First-principles data

According to HSE06 on r2SCAN+rVV10 geometries, an isolated slab with 6 metal-atom layers built from bulk P21/c HfO2 in the (010) orientation (2 H2O adsorbed on each surface per 26 Å² cell) (remark: not checked against measurements; sensitive to the arrangement of H; the k-mesh can miss a band edge) has a mean ionization potential (IP) of the top and bottom surfaces of 6.78 eV, an E_vac − E_CBM averaged over both faces of 0.96 eV and a calculated E_g (counting any surface states) of 5.82 eV.
At the one-shot HSE06 on r2SCAN+rVV10 orbitals and geometries level, an isolated slab with 8 metal-atom layers built from bulk P21/c ZrO2 in the (011) orientation (1 substitutional (NH)_O per 38 Å² of each surface) (remark: not checked against measurements; sensitive to the arrangement of H; the k-mesh can miss a band edge) shows a mean ionization potential (IP) of the top and bottom surfaces of 6.70 eV, an E_vac − E_CBM averaged over both faces of 1.69 eV and a calculated E_g (counting any surface states) of 5.02 eV.
At the one-shot HSE06 on r2SCAN+rVV10 orbitals and geometries level, an unsupported (010) nanosheet comprising 6 cationic layers of orthorhombic Pca21-Hf0.5Zr0.5O2 (polar axis: c, ordering: alternate Hf and Zr planes, adsorbate loading per face: 1 HF per 27 Å²) (remark: this method missed its lab check; sensitive to the arrangement of H; the k-mesh can miss a band edge) shows a bulk-referenced ionization potential (average of the two surfaces) of 9.05 eV.